DFT results

monoclinic V₂Ga₃Al₄ (C2/m) by r²SCAN -> unscreened intraband plasma energy 2.37 eV, lowest of the three principal unscreened plasma energies 2.15 eV, position of the lowest plasmon resonance 16.86 eV, α_s (opaque sample) 44 %, daylight transmittance of a 10 nm film 13 %, width of the energy range where the principal components of Re ε differ in sign 0.00 eV
tetragonal Ti₂NiZn (P4/mmm) by r²SCAN -> bare plasma frequency ω_pl 2.76 eV, v_F,rms 3.04 ×10⁵ m/s, resistivity–mean free path product (ρλ) 21.0 ×10⁻¹⁶ Ω m², ω_p,min 1.37 eV, maximum plasma energy ħω_p 3.24 eV, resistivity–mean free path product along the best axis 15.5 ×10⁻¹⁶ Ω m²
orthorhombic La₂SnN (Cccm) by r2SCAN+rVV10 -> real part of the dielectric constant at a wavelength of 633 nm 2.1, imaginary part of the relative permittivity at 633 nm 8.5
tetragonal CrCo₄Ga₃ (P4/mmm) by r²SCAN -> EFG V_zz (Cr) -1.78 ×10²¹ V/m², chromium electric field gradient (EFG) asymmetry parameter 0.00, magnitude of the Cr quadrupole coupling constant 6.44 MHz, highest-frequency Cr NQR line 3.22 MHz
orthorhombic YSc₂Cu₂ (Cmcm) by r²SCAN -> lightness (L*) 74, redness (a*) 0.00, CIELAB yellow-blue coordinate b* 8, CIELAB chroma C* 8
V12Rh3Si (Pmmm) by r²SCAN -> atomic volume 13.2 Å³ per atom
hexagonal Sr₂Cu₆P₃ (P6̄2m) by r²SCAN -> width of the energy range where the principal components of Re ε differ in sign 0.29 eV, absorptive part ε_2 of the interband dielectric function averaged from 800 to 2500 nm 12
orthorhombic Ru₂HfSi (Cmcm) by r²SCAN -> Ru 4d PDOS at E_F (states/eV/Ru atom) 0.76, Hf 5d PDOS at E_F (states/eV/Hf atom) 0.37, Si 3p PDOS at E_F (states/eV/Si atom) 0.19
FeInO3 (R-3) by r2SCAN+U -> bulk modulus B 194 GPa
orthorhombic BaMg₅Ga₃ (Cmcm) by r²SCAN -> atomic volume 24.4 Å³ per atom
monoclinic CsLiOs₂O₈ (C2/m) by r²SCAN -> ⟨q_Bader⟩(Cs) 0.93 e, ⟨q_Bader⟩(Li) 0.92 e, ⟨q_Bader⟩(Os) 2.59 e, ⟨q_Bader⟩(O) -0.88 e
rhombohedral Fe₄Co₃ (R3̄m) by r²SCAN -> interband contribution to ε_2 at 0.5 eV 29, interband contribution to ε_2 at 0.75 eV 29, interband contribution to ε_2 at 1 eV 28, interband contribution to ε_2 at 1.25 eV 25, interband contribution to ε_2 at 1.5 eV 21, interband contribution to ε_2 at 2 eV 18
cubic Tl₃Co(NO₂)₆ (Fm3̄) by r2SCAN+U -> ⟨q_Bader⟩(Tl) 0.89 e, ⟨q_Bader⟩(Co) 1.23 e, ⟨q_Bader⟩(N) 0.48 e, ⟨q_Bader⟩(O) -0.56 e
tetragonal Ac₂Ti₂O₅S₂ (I4/mmm) by HSE06 -> computed electronic band gap 2.01 eV
Ba2FeInO6 (P4/mmm) by r2SCAN+U -> dip position in the reflection spectrum 700 nm, reflectivity at the dip wavelength 16 %
monoclinic Al₂TiI₂Br₆ (C2/m) by r2SCAN+U+rVV10 -> formation energy from the elements -1.18 eV per atom